Computed values

[PBE] cubic K3Sb, under 2 GPa pressure: lowest optical phonon at the zone centre (negative if imaginary) = 75.55 cm⁻¹